r²SCAN+rVV10 gives P21/c Hf₀.₅Zr₀.₅O₂ with 6.25% of the cations replaced by Mg and 6.25% by W (cell and ions relaxed to zero stress, single Hf₁₄Zr₁₄Mg₂W₂O₆₄ SQS cell) (remark: not checked against measurements) a B_VRH of 173 GPa and a VRH shear modulus of 91 GPa. DD-PBE0 on HSE06 geometries gives a nearest-neighbor Li_Al–Hᵢ pair in wurtzite AlN (charge +1, spin 1, about Cs symmetry, nucleus: Al with 4 N at 1.87 to 1.90 Å, 1.9 Å from the atom with the most spin, mean of 4 alike) (remark: the ground state is unsure; the isotropic part lacks core polarization) a ²⁷Al Fermi contact coupling A_iso of -13.9 MHz and an axial part b of the aluminum-27 hyperfine interaction (A∥ = A_iso + 2b) of 0.55 MHz. r²SCAN+rVV10 gives CH₄ on OH/H-terminated GaN(101̄0), one OH per top Ga and one H per top N (intact molecule, surface coverage 1.01 nm^-2) a slab deformation energy of 0.01 eV, a distortion energy of the adsorbate, E_dist,ads of 0.00 eV, an interaction energy between the deformed adsorbate and the deformed surface of -0.21 eV, an adsorption energy contribution from nonlocal vdW correlation of -0.12 eV, a ΔE_ZPE on adsorption of 0.04 eV and a highest adsorbate harmonic frequency of 3137 cm-1. HSE06 predicts that a nearest-neighbor Al_Hf–Lu_Hf pair in m-HfO₂ (charge -1, spin 1/2, about C1 symmetry, nucleus: Hf with 7 O at 2.07 to 2.21 Å, 3.17 Å from the atom with the most spin) (remark: this charge is never the stable one; the isotropic part lacks core polarization) has an isotropic hyperfine coupling constant of ¹⁷⁷Hf of -8.21 MHz and an axial part (A∥ − A_iso)/2 of the ¹⁷⁷Hf hyperfine tensor of -0.36 MHz. PBEsol predicts that the band of the C-C stretch of CH bonded to two C and Mo (mixed with the bend of CH bonded to two C and two Mo; the 3rd highest in wavenumber of 3 such; one mode per cell) at the reacting site after the step C5H5* → C5H4* + H* (earlier: Cp is adsorbed alone) on bare Mo(110) (1.1 nm² cell) (remark: such values missed their lab check in r2SCAN+rVV10; the product may have lower forms) has a harmonic frequency ω of 1072 cm-1. PBEsol (partly with r²SCAN force constants) + T-matrix predicts that a Te_Si center in diamond cubic Si (space group Fd3̄m, #227) (charge state +1, 1 unpaired electron) (remark: not checked against measurements; leaves out scattering by the defect's spin or reorientation; from a small supercell, whose images affect the defect strongly; sensitive to a small gap between the defect's levels) has a minimum resonant phonon-scattering frequency, sharp or broad, from the phase shifts δ(ω) of 2.2 THz. DD-PBE0 on HSE06 geometries predicts that N on O's site next to Ta on Hf's site in HfZrO4 (space group Pc) (polar orthorhombic phase, Hf and Zr in alternate (001) planes, charge +1, spin 1/2, on the O site with 2 Hf and 1 Zr at a mean 2.11 Å, about C1 symmetry, nucleus: Hf with 6 O at 2.03 to 2.24 Å and 1 N at 2.25 Å, 2.25 Å from the atom with the most spin) (remark: hardly checked against measurements for such a metal; this charge is never the stable one; the isotropic part lacks core polarization) has an isotropic hyperfine coupling constant of ¹⁷⁷Hf of -15.1 MHz and an axial part (A∥ − A_iso)/2 of the ¹⁷⁷Hf hyperfine tensor of -0.57 MHz. r2SCAN predicts that the F-O pair (F off-centre on a vacant Ru site and interstitial O) in RuAl (space group Pm-3m) (CsCl type structure, 108-site supercell, 2.60 Å apart, sharing no host neighbours, F beside 2 Al, O beside 2 Al) has a relaxation volume change ΔV_rel on pairing of -1.4 Å³, a maximum host-atom displacement of 0.31 Å, a partial charge on fluorine from Bader analysis of -0.92 e, a minimum F-Al distance of 1.97 Å, a displacement of F from the ideal lattice site of 0.92 Å and a partial charge on oxygen from Bader analysis of -1.42 e.